At the transition-state theory on HSE06-D3(BJ)//r2SCAN+rVV10 level, the reaction SiH3CH3(g) → SiH2CH3* + H* (dissociative adsorption) at the two atoms of one dimer (bare Si and bare Si) on clean (2×1)-reconstructed Si₀.₇₅Ge₀.₂₅(001) under −1.0% epitaxial strain, matched to Si (in-plane supercell area 2.36 nm²) (remark: r2SCAN+rVV10 missed its lab check on barriers; one random arrangement of the alloy) shows a decadic logarithm of the rate per available site in 1/s, from the gas phase over the barrier, at 1 Torr and 400 °C of 3.9, a decadic logarithm of the rate per available site in 1/s, from the gas phase over the barrier, at 1 Torr and 600 °C of 3.5, a decadic logarithm of the rate per available site in 1/s, from the gas phase over the barrier, at 1 Torr and 800 °C of 3.3, a decadic logarithm of the rate per available site in 1/s, from the gas phase over the barrier, at 1 Torr and 1000 °C of 3.2, a common logarithm of the rate constant in s⁻¹ for the adsorbed reactant to cross the barrier at 400 °C of 9.1 and a common logarithm of the rate constant in s⁻¹ for the adsorbed reactant to cross the barrier at 600 °C of 9.9. At the transition-state theory on rev-vdW-DF2//r2SCAN+rVV10 level, the reaction SiH2Cl2(g) → SiH2Cl* + Cl* (dissociative adsorption) at the two atoms of one dimer (bare Ge and bare Ge) on hydrogen-covered Si₀.₅Ge₀.₅ (001) surface with 2×1 periodicity, apart from the reaction site, with in-plane lattice constrained to silicon (ε = −2.0%) (in-plane supercell area 2.36 nm²) (remark: r2SCAN+rVV10 missed its lab check on barriers; one random arrangement of the alloy) shows a decadic logarithm of the rate per available site in 1/s, from the gas phase over the barrier, at 1 Torr and 400 °C of -0.1, a decadic logarithm of the rate per available site in 1/s, from the gas phase over the barrier, at 1 Torr and 600 °C of 0.3, a decadic logarithm of the rate per available site in 1/s, from the gas phase over the barrier, at 1 Torr and 800 °C of 0.6, a decadic logarithm of the rate per available site in 1/s, from the gas phase over the barrier, at 1 Torr and 1000 °C of 0.8, a common logarithm of the rate constant in s⁻¹ for the adsorbed reactant to cross the barrier at 400 °C of 8.0 and a common logarithm of the rate constant in s⁻¹ for the adsorbed reactant to cross the barrier at 600 °C of 8.8. According to transition-state theory on ωB97M-V//r2SCAN+rVV10, the reaction N-TaCl4* + NH3 → N-TaCl3(NH2)* + HCl (co-reactant's ligand exchange; following N-H* + TaCl5 → N-TaCl4* + HCl; the grafted Ta is bonded to one N of the surface; one surface proton has also moved) on NH₂/NH-terminated β-Si₃N₄(0001) (6.0 NH₂ nm⁻², 6.0 NH nm⁻²) (in-plane supercell area 1.50 nm²) (remark: r2SCAN+rVV10 missed its lab check on barriers; the products lie above the transition state; the saddle may be that of another motion) has a decadic logarithm of the rate per available site in 1/s, from the gas phase over the barrier, at 1 Torr and 200 °C of -2.6, a decadic logarithm of the rate per available site in 1/s, from the gas phase over the barrier, at 1 Torr and 300 °C of -1.9, a decadic logarithm of the rate per available site in 1/s, from the gas phase over the barrier, at 1 Torr and 400 °C of -1.3, a common logarithm of the rate constant in s⁻¹ for the adsorbed reactant to cross the barrier at 100 °C of -5.0, a common logarithm of the rate constant in s⁻¹ for the adsorbed reactant to cross the barrier at 200 °C of -1.5 and a common logarithm of the rate constant in s⁻¹ for the adsorbed reactant to cross the barrier at 300 °C of 0.8. According to transition-state theory on rev-vdW-DF2//r2SCAN+rVV10, the etch step (*O)3HfF + HCl(g) → (*O)2HfClF···*OH (HCl adding across the Hf-O back bond; Hf in place of the reacting Si atom) on α-cristobalite SiO2(101) with 4.9 single silanols per nm² (1.63 nm² cell) (remark: r2SCAN+rVV10 missed its lab check on barriers) has a log base 10 of the number of barrier crossings per second per open site from the gas at 250 °C and 1 Torr of 4.2 and a log base 10 of the number of barrier crossings per second per open site from the gas at 600 °C and 1 Torr of 3.5. At the transition-state theory on ωB97M-V//r2SCAN+rVV10 with a CCSD(T) cluster correction level, the etch step (*Si)2(*SiH)SiH + HBr(g) → (*Si)2SiHBr + *SiH2 (HBr breaking the Si-Si dimer bond) on (2×1) Si(100) with H on every dimer atom, one each (1.18 nm² slab cell) (remark: r2SCAN+rVV10 missed its lab check on barriers) shows a log10 of the rate in s⁻¹ at which a free site reacts over the barrier with the gas at 1 Torr, 25 °C of -18.0, a log10 of the rate in s⁻¹ at which a free site reacts over the barrier with the gas at 1 Torr, 250 °C of -9.0, a log10 of the rate in s⁻¹ at which a free site reacts over the barrier with the gas at 1 Torr, 600 °C of -4.0, a lg(k/s⁻¹) at 25 °C, reactant already adsorbed of -11.8 and a lg(k/s⁻¹) at 250 °C, reactant already adsorbed of -1.9. According to transition-state theory on RPBE//r2SCAN+rVV10, the reaction SiH2Cl2(g) → SiH2Cl* + Cl* (dissociative adsorption) at the two atoms of one dimer (bare Si and bare Si) on otherwise H-covered Si(001)-2×1, with one Sb atom just under the site (2.36 nm² cell) (remark: r2SCAN+rVV10 missed its lab check on barriers) has a decadic logarithm of the rate per available site in 1/s, from the gas phase over the barrier, at 1 Torr and 400 °C of -4.6, a decadic logarithm of the rate per available site in 1/s, from the gas phase over the barrier, at 1 Torr and 600 °C of -3.2, a decadic logarithm of the rate per available site in 1/s, from the gas phase over the barrier, at 1 Torr and 800 °C of -2.3 and a decadic logarithm of the rate per available site in 1/s, from the gas phase over the barrier, at 1 Torr and 1000 °C of -1.6. At the transition-state theory on r2SCAN+rVV10 level, the etch step CHF3(g) → CHF2 (on 3 Mo) + F (on 3 Mo) (CHF3 breaking its C-F bond) on bare molybdenum (110) facet (1.12 nm² slab cell) (remark: not checked against measurements) shows a log10 of the rate in s⁻¹ at which a free site reacts over the barrier with the gas at 1 Torr, 25 °C of -8.7, a log10 of the rate in s⁻¹ at which a free site reacts over the barrier with the gas at 1 Torr, 250 °C of -3.6, a log10 of the rate in s⁻¹ at which a free site reacts over the barrier with the gas at 1 Torr, 600 °C of -0.6, a lg(k/s⁻¹) at 25 °C, reactant already adsorbed of -2.1, a lg(k/s⁻¹) at 250 °C, reactant already adsorbed of 4.4 and a lg(k/s⁻¹) at 600 °C, reactant already adsorbed of 7.9. According to transition-state theory on HSE06-D3(BJ)//r2SCAN+rVV10 with a ωB97M-V cluster correction, the etch step (*Ge)SiH2F + H2O(g) → *GeH + SiH2F(OH)(g) (H2O breaking the last Si-Ge back bond) on H-covered Ge(111) with one adatom bound to each topmost Ge (A_cell = 1.25 nm²) (remark: r2SCAN+rVV10 missed its lab check on barriers) has a log base 10 of the number of barrier crossings per second per open site from the gas at 25 °C and 1 Torr of -13.6, a log base 10 of the number of barrier crossings per second per open site from the gas at 250 °C and 1 Torr of -7.2, a log base 10 of the number of barrier crossings per second per open site from the gas at 600 °C and 1 Torr of -3.7, a log10 of the rate constant in s⁻¹ for passage from the adsorbed state through the TS at 25 °C of -6.8 and a log10 of the rate constant in s⁻¹ for passage from the adsorbed state through the TS at 250 °C of 1.3. According to transition-state theory on r2SCAN+rVV10, the reaction O-InMe2* + H2O → O-InMe(OH)* + CH4 (co-reactant's ligand exchange; following O-H* + InMe3 → O-InMe2* + CH4; the grafted In is bonded to one O and one OH of the surface) on hydroxylated bixbyite In₂O₃(111) with 3.4 bridging OH/nm² (in-plane supercell area 1.78 nm²) (remark: this method missed its lab check on barriers; a higher saddle may lie on the way; the barrier may be largely the molecule's release from another site) has a decadic logarithm of the rate per available site in 1/s, from the gas phase over the barrier, at 1 Torr and 300 °C of -0.6, a decadic logarithm of the rate per available site in 1/s, from the gas phase over the barrier, at 1 Torr and 400 °C of -0.1, a common logarithm of the rate constant in s⁻¹ for the adsorbed reactant to cross the barrier at 100 °C of -5.2, a common logarithm of the rate constant in s⁻¹ for the adsorbed reactant to cross the barrier at 200 °C of -1.3, a common logarithm of the rate constant in s⁻¹ for the adsorbed reactant to cross the barrier at 300 °C of 1.3 and a common logarithm of the rate constant in s⁻¹ for the adsorbed reactant to cross the barrier at 400 °C of 3.1. At the transition-state theory on ωB97M-V//r2SCAN+rVV10 level, the ligand transfer F* + SiCl4 → Cl* + SiFCl3, which hands Cl to a top Hf atom (originally bonded to 6 F) on HfF₄(100) slab (1.52 nm² slab cell) (remark: r2SCAN+rVV10 missed its lab check on barriers) shows a log10 of the rate in s⁻¹ at which a free site reacts over the barrier with the gas at 1 Torr, 150 °C of -3.4, a log10 of the rate in s⁻¹ at which a free site reacts over the barrier with the gas at 1 Torr, 250 °C of -2.6, a log10 of the rate in s⁻¹ at which a free site reacts over the barrier with the gas at 1 Torr, 350 °C of -2.1, a lg(k/s⁻¹) at 150 °C, reactant already adsorbed of 1.6, a lg(k/s⁻¹) at 250 °C, reactant already adsorbed of 3.5 and a lg(k/s⁻¹) at 350 °C, reactant already adsorbed of 4.8. At the transition-state theory on rev-vdW-DF2//r2SCAN+rVV10 level, the ligand transfer F* + TiCl4 → Cl* + TiFCl3, which hands Cl to a top Zr atom (originally bonded to 6 F) on β-phase ZrF₄(100) (1.54 nm² slab cell) (remark: r2SCAN+rVV10 missed its lab check on barriers; a higher saddle may lie on the way; a lower path may exist; the products lie above the transition state; the saddle may be that of another motion) shows a log10 of the rate in s⁻¹ at which a free site reacts over the barrier with the gas at 1 Torr, 150 °C of 1.1, a log10 of the rate in s⁻¹ at which a free site reacts over the barrier with the gas at 1 Torr, 250 °C of 0.9, a log10 of the rate in s⁻¹ at which a free site reacts over the barrier with the gas at 1 Torr, 350 °C of 0.8, a lg(k/s⁻¹) at 150 °C, reactant already adsorbed of 8.6, a lg(k/s⁻¹) at 250 °C, reactant already adsorbed of 9.4 and a lg(k/s⁻¹) at 350 °C, reactant already adsorbed of 10.0. According to transition-state theory on HSE06-D3(BJ)//r2SCAN+rVV10, the etch step (*C)3Si(OH) + HCl(g) → (*C)2SiCl(OH) + *CH (HCl breaking the Si-C back bond) on OH-terminated 4H-SiC(0001) (one OH per surface Si atom) (A_cell = 0.98 nm²) (remark: r2SCAN+rVV10 missed its lab check on barriers; on the hexagonally stacked one of this polytype's two terraces) has a log base 10 of the number of barrier crossings per second per open site from the gas at 25 °C and 1 Torr of -59.2, a log base 10 of the number of barrier crossings per second per open site from the gas at 250 °C and 1 Torr of -32.9, a log base 10 of the number of barrier crossings per second per open site from the gas at 600 °C and 1 Torr of -18.9, a log10 of the rate constant in s⁻¹ for passage from the adsorbed state through the TS at 25 °C of -54.4, a log10 of the rate constant in s⁻¹ for passage from the adsorbed state through the TS at 250 °C of -26.1 and a log10 of the rate constant in s⁻¹ for passage from the adsorbed state through the TS at 600 °C of -11.0. According to transition-state theory on RPBE//r2SCAN+rVV10, the reaction NH3(g) + CH3* → NH2* + CH4(g) (exchange with a surface group; the molecule's H atom bonds to the surface group's C atom, and the rest of the molecule stays on the surface) at a surface Ga atom on otherwise H-covered GaN(0001), with one Si atom in the nearest like top site that isn't bonded to the site (H on three top atoms in four, a neighbouring Ga bears H, 1.05 nm² cell) (remark: not checked against measurements) has a decadic logarithm of the rate per available site in 1/s, from the gas phase over the barrier, at 1 Torr and 700 °C of 0.2, a decadic logarithm of the rate per available site in 1/s, from the gas phase over the barrier, at 1 Torr and 900 °C of 0.6, a decadic logarithm of the rate per available site in 1/s, from the gas phase over the barrier, at 1 Torr and 1100 °C of 0.8, a common logarithm of the rate constant in s⁻¹ for the adsorbed reactant to cross the barrier at 700 °C of 5.8, a common logarithm of the rate constant in s⁻¹ for the adsorbed reactant to cross the barrier at 900 °C of 7.0 and a common logarithm of the rate constant in s⁻¹ for the adsorbed reactant to cross the barrier at 1100 °C of 7.9. According to transition-state theory on ωB97M-V//r2SCAN+rVV10, the reaction H(g) + H* → H2(g) (abstraction by a radical) at a surface C atom on H-covered diamond(001)-2×1 (in-plane supercell area 1.01 nm²) (remark: r2SCAN+rVV10 missed its lab check on barriers) has a decadic logarithm of the rate per available site in 1/s, from the gas phase over the barrier, at 1 Torr and 700 °C of 3.8, a decadic logarithm of the rate per available site in 1/s, from the gas phase over the barrier, at 1 Torr and 900 °C of 4.1 and a decadic logarithm of the rate per available site in 1/s, from the gas phase over the barrier, at 1 Torr and 1100 °C of 4.3. At the transition-state theory on RPBE//r2SCAN+rVV10 level, the etch step COF2(g) → COF (on 1 O) + F (on 1 W) (COF2 breaking its C-F bond) on bare monoclinic WO3(001) (1.08 nm² cell) (remark: not checked against measurements; a higher saddle may lie on the way) shows a log10 of the rate in s⁻¹ at which a free site reacts over the barrier with the gas at 1 Torr, 25 °C of -27.0, a log10 of the rate in s⁻¹ at which a free site reacts over the barrier with the gas at 1 Torr, 250 °C of -15.2 and a log10 of the rate in s⁻¹ at which a free site reacts over the barrier with the gas at 1 Torr, 600 °C of -8.7. At the transition-state theory on rev-vdW-DF2//r2SCAN+rVV10 level, the reaction N-AlMe(OiPr)* + H → N-Al(OiPr)* + CH4 (ligand's removal by a hydrogen atom; following N-H* + AlMe2(OiPr) → N-AlMe(OiPr)* + CH4; the grafted Al is bonded to one N and one NH2 of the surface) on AlN (10-10) surface, NH₂:Al = 1:1 and H:N = 1:1 in the top layer, NH₂ on Al and H on N (in-plane supercell area 0.93 nm²) (remark: not checked against measurements) shows a decadic logarithm of the rate per available site in 1/s, from the gas phase over the barrier, at 1 Torr and 100 °C of -2.8, a decadic logarithm of the rate per available site in 1/s, from the gas phase over the barrier, at 1 Torr and 200 °C of -1.1, a decadic logarithm of the rate per available site in 1/s, from the gas phase over the barrier, at 1 Torr and 300 °C of -0.1, a decadic logarithm of the rate per available site in 1/s, from the gas phase over the barrier, at 1 Torr and 400 °C of 0.7, a common logarithm of the rate constant in s⁻¹ for the adsorbed reactant to cross the barrier at 100 °C of 1.4 and a common logarithm of the rate constant in s⁻¹ for the adsorbed reactant to cross the barrier at 200 °C of 3.9.